First-principles data

Calculations on a neutral vacancy on the selenium sublattice in Cd₃SeTe₂ [P3m1] (cell size N_atoms = 24) with PBE yield an average displacement of first-nearest-neighbor atoms away from the defect site of -0.031 Å and a maximum host-atom displacement Δr_max of 0.804 Å.
Calculations on a neutral Cu-on-Al antisite in Cu2InAlO4 [R-3m] (32-atom cell) with PBE yield an average displacement of first-nearest-neighbor atoms away from the defect site of 0.119 Å and a maximum host-atom displacement Δr_max of 0.124 Å.
Calculations on a neutral silicon-on-germanium antisite in ordered Sn₀.₂₅Si₀.₂₅Ge₀.₅ [P-4m2] (cell size N_atoms = 32) with PBE yield an average displacement of first-nearest-neighbor atoms away from the defect site of -0.043 Å and a maximum host-atom displacement Δr_max of 0.046 Å.
With LDA, we obtain for a neutral vacancy on the silicon sublattice in full-Heusler MnCo₂Si (cell size N_atoms = 32) an average displacement of first-nearest-neighbor atoms away from the defect site of 0.005 Å and a maximum host-atom displacement Δr_max of 0.043 Å.
With PBE, we obtain for a neutral Ga vacancy (site 2 of 3) in InGa3Al2N6 [P3m1] (36-atom cell) an average displacement of first-nearest-neighbor atoms away from the defect site of 0.242 Å and a maximum host-atom displacement Δr_max of 0.253 Å.
With PBE+D3(BJ), we obtain for a neutral vacancy on the selenium sublattice (site 1 of 3) in ordered In₀.₂₅Ga₀.₇₅Se₀.₇₅S₀.₂₅ [P3m1] (cell size N_atoms = 32) an average displacement of first-nearest-neighbor atoms away from the defect site of -0.182 Å and a maximum host-atom displacement Δr_max of 0.186 Å.
Calculations on a neutral Ru vacancy in RuCoAl2 [P4/mmm] (32-atom cell) with PBEsol yield an average displacement of first-nearest-neighbor atoms away from the defect site of -0.013 Å and a maximum host-atom displacement Δr_max of 0.023 Å.
With PBE, we obtain for a neutral germanium-on-carbon antisite (site 2 of 2) in Si₄C₃Ge [I-42m] (cell size N_atoms = 32) an average displacement of first-nearest-neighbor atoms away from the defect site of 0.361 Å and a maximum host-atom displacement Δr_max of 0.370 Å.
With r2SCAN, we obtain for a neutral vacancy on the tungsten sublattice (next to 6 Ge and 4 Si) in ordered WGe₀.₇₅Si₁.₂₅ [Amm2] (cell size N_atoms = 24) an average displacement of first-nearest-neighbor atoms away from the defect site of -0.033 Å and a maximum host-atom displacement Δr_max of 0.084 Å.
With PBE, we obtain for a neutral indium-on-phosphorus antisite in ordered InP₀.₅As₀.₅ [P-4m2] (cell size N_atoms = 32) an average displacement of first-nearest-neighbor atoms away from the defect site of 0.181 Å and a maximum host-atom displacement Δr_max of 0.274 Å.
Calculations on a neutral vacancy on the oxygen sublattice in rutile-type silicon(IV) oxide (cell size N_atoms = 24) with PBE yield an average displacement of first-nearest-neighbor atoms away from the defect site of -0.043 Å and a maximum host-atom displacement Δr_max of 0.084 Å.
With PBE+D3(BJ), we obtain for a neutral Se vacancy (site 3 of 3) in Se5S [C2] (36-atom cell) an average displacement of first-nearest-neighbor atoms away from the defect site of -0.148 Å and a maximum host-atom displacement Δr_max of 0.153 Å.
With PBEsol, we obtain for a neutral zinc-on-magnesium antisite (site 2 of 2) in ordered Mg₀.₄Zn₀.₆S [Cm] (cell size N_atoms = 30) an average displacement of first-nearest-neighbor atoms away from the defect site of -0.087 Å and a maximum host-atom displacement Δr_max of 0.091 Å.
Calculations on a neutral mercury-on-sulfur antisite in ordered Cd₀.₅Hg₀.₅S [P-4m2] (cell size N_atoms = 32) with r2SCAN yield an average displacement of first-nearest-neighbor atoms away from the defect site of 0.251 Å and a maximum host-atom displacement Δr_max of 0.552 Å.
Calculations on a neutral Si-on-Sn antisite in SnSi3Ge4 [Pmm2] (32-atom cell) with PBEsol yield an average displacement of first-nearest-neighbor atoms away from the defect site of -0.166 Å and a maximum host-atom displacement Δr_max of 0.169 Å.
With PBEsol, we obtain for a neutral N vacancy (site 2 of 6) in In5GaN6 [P3m1] (36-atom cell) an average displacement of first-nearest-neighbor atoms away from the defect site of -0.084 Å and a maximum host-atom displacement Δr_max of 0.100 Å.
With LDA, we obtain for a neutral germanium-on-carbon antisite (site 1 of 2) in Si₂CGe [R3m] (cell size N_atoms = 32) an average displacement of first-nearest-neighbor atoms away from the defect site of 0.289 Å and a maximum host-atom displacement Δr_max of 0.576 Å.
Calculations on a neutral Si vacancy (next to 2 Si and 2 Sn) in Si2GeSn [Pmm2] (under +2% of biaxial strain in the (001) plane ({001} on the underlying tetragonal axes), 32-atom cell) with LDA yield an average displacement of first-nearest-neighbor atoms away from the defect site of -0.261 Å and a maximum host-atom displacement Δr_max of 0.486 Å.
Calculations on a neutral Se vacancy (site 2 of 2) in Zn3SSe2 [P3m1] (24-atom cell) with PBE yield an average displacement of first-nearest-neighbor atoms away from the defect site of -0.118 Å and a maximum host-atom displacement Δr_max of 1.037 Å.
Calculations on a neutral vacancy on the silicon sublattice (site 3 of 3) in NbSi₃C₄ [P3m1] (cell size N_atoms = 32) with r2SCAN yield an average displacement of first-nearest-neighbor atoms away from the defect site of 0.307 Å and a maximum host-atom displacement Δr_max of 0.496 Å.
With LDA, we obtain for a neutral vacancy on the beryllium sublattice (site 1 of 3) in Be₃Cu [C2/m] (cell size N_atoms = 24) an average displacement of first-nearest-neighbor atoms away from the defect site of -0.029 Å and a maximum host-atom displacement Δr_max of 0.199 Å.
Calculations on a neutral vacancy on the tellurium sublattice in Li₂GeTeO₆ [R3] (cell size N_atoms = 40) with PBE yield an average displacement of first-nearest-neighbor atoms away from the defect site of 0.230 Å and a maximum host-atom displacement Δr_max of 0.428 Å.
Calculations on a neutral vacancy on the carbon sublattice in 2H-carborundum [P6₃mc] (biaxial ε∥ = +1.5% on (0001), 36 atoms/cell) with PBE yield an average displacement of first-nearest-neighbor atoms away from the defect site of -0.026 Å and a maximum host-atom displacement Δr_max of 0.067 Å.
With PBE, we obtain for a neutral vacancy on the zirconium sublattice in zirconium disilicide (ZrSi₂) [Fddd] (cell size N_atoms = 36) an average displacement of first-nearest-neighbor atoms away from the defect site of -0.022 Å and a maximum host-atom displacement Δr_max of 0.150 Å.
With PBE+D3(BJ), we obtain for a neutral vacancy on the molybdenum sublattice in ordered W₀.₅Mo₀.₅SSe [P-6m2] (cell size N_atoms = 24) an average displacement of first-nearest-neighbor atoms away from the defect site of 0.016 Å and a maximum host-atom displacement Δr_max of 0.046 Å.
With PBE, we obtain for a neutral antimony-on-aluminum antisite in InAlNSb [P3m1] (cell size N_atoms = 36) an average displacement of first-nearest-neighbor atoms away from the defect site of -0.052 Å and a maximum host-atom displacement Δr_max of 0.292 Å.
Calculations on a neutral vacancy on the antimony sublattice in titanium diantimonide (TiSb₂) [I4/mcm] (cell size N_atoms = 24) with r2SCAN yield an average displacement of first-nearest-neighbor atoms away from the defect site of 0.066 Å and a maximum host-atom displacement Δr_max of 0.134 Å.
With PBEsol, we obtain for a neutral germanium-on-silicon antisite (site 3 of 3) in ordered SnGe₀.₅Si₁.₅N₄ [Pm] (cell size N_atoms = 28) an average displacement of first-nearest-neighbor atoms away from the defect site of 0.077 Å and a maximum host-atom displacement Δr_max of 0.108 Å.
Calculations on a neutral tellurium-on-antimony antisite (site 2 of 2) in GeSb₂SeTe₃ [R3m] (cell size N_atoms = 28) with PBE yield an average displacement of first-nearest-neighbor atoms away from the defect site of 0.024 Å and a maximum host-atom displacement Δr_max of 0.078 Å.
Calculations on a neutral vacancy on the tellurium sublattice in ordered Cd₀.₅Hg₀.₅S₀.₅Te₀.₅ [P3m1] (cell size N_atoms = 36) with PBEsol yield an average displacement of first-nearest-neighbor atoms away from the defect site of -0.504 Å and a maximum host-atom displacement Δr_max of 2.855 Å.
Calculations on a neutral vacancy on the nitrogen sublattice in TiHfCN [P4/mmm] (+0.5% biaxial strain in the (001) plane of the ordered structure, 32-atom supercell) with PBE yield an average displacement of first-nearest-neighbor atoms away from the defect site of 0.074 Å and a maximum host-atom displacement Δr_max of 0.115 Å.
With PBE, we obtain for a neutral Co vacancy in CoFe [R-3m] (32-atom cell) an average displacement of first-nearest-neighbor atoms away from the defect site of -0.036 Å and a maximum host-atom displacement Δr_max of 0.059 Å.